Calculated properties

rutile WO2 (space group P4_2/mnm) / PBEsol / density of states within about 0.2 eV of the Fermi level: 0.262 states/eV per atom